Simulation summary

According to r²SCAN, a (001) slab of Zn3K2Se4 [Ibam] has a surface energy γ of 0.3 J m-2.
At the r²SCAN level, a (111) slab of Zn3Ni12Ti [Im-3m] shows a surface energy γ of 2.1 J m-2.
According to r²SCAN, a (0001) slab of ZnIr2Ni9 [P-3m1] has a surface energy γ of 2.0 J m-2.
According to r²SCAN, a (10-2) slab of CsGa4O4H3F8 [Pm] (remark: perhaps lowered by a distortion) has a surface energy γ of 0.7 J m-2.
According to r²SCAN, a (001) slab of HgAg2GeS4 [I-42m] (remark: may be polar) has a surface energy γ of 0.9 J m-2.
According to r²SCAN, a (22-1) slab of FeTaO4 (iron orthotantalate) [P2/c] has a surface energy γ of 0.9 J m-2.
At the r²SCAN level, a (015) slab of WTa3 [Immm] shows a surface energy γ of 3.0 J m-2.
According to r2SCAN+U, the (10-11) surface of Ba3HgMn2(SO4)6 [P312] (remark: may be polar) has a surface energy γ of 0.5 J m-2.